[HSE] rhombohedral ordered RuGe0.25Si0.75 (space group No. 146), biaxially strained by +3% in the (0001) plane (remark: doubtful): theoretical E_gap = 0.57 eV
[AM05] tetragonal H4 K4 Ni1 Pt1 (space group No. 123) (remark: doubtful: it includes the strain energy of another functional's geometry): formation energy per atom = -0.07 eV per atom
[GGA-PBEsol] tetragonal Ba1 Li2 O7 Ta2 (space group No. 139): incompressibility = 117 GPa
[LDA] cubic F6 In1 Na3 (space group No. 225), under 20 GPa pressure (remark: without LO-TO splitting): highest Γ-point phonon frequency = 783 cm⁻¹